Task: estimate the PBE0-D3(BJ)//ωB97X-D3(BJ) result for the gas-phase dissociative electron attachment e⁻ + Zr(MeCp)Me → Zr(MeCp) + CH3⁻ (remark: not checked against measurements; a ground state's spin is unsure).
Answer: thermochemical threshold energy at 0 K 3.03 eV